First-principles data

clean Si(001)-2×1, band of the antisymmetric Si-Cl stretch of Cl bonded to Si (2 modes per cell) at the reacting site after the step SiHCl3(g) → SiCl3* + H* (at the two atoms of one dimer (bare Si and bare Si)), 2.4 nm² cell by rev-vdW-DF2 (remark: the product may have lower forms) => mean harmonic wavenumber weighted by IR intensity 538 1/cm
α-cristobalite SiO2(101) surface with 4.9 single silanol groups per nm², band of the bend of OH bonded to Hf and Si (one mode per cell) at the reacting site before the step O-HfCl3* + NH3 → O-HfCl2(NH2)* + HCl (earlier: HfCl4 binds at O-H and loses Cl as HCl), 1.6 nm² cell by PBEsol (remark: such values missed their lab check in r2SCAN+rVV10) => harmonic frequency 1142 1/cm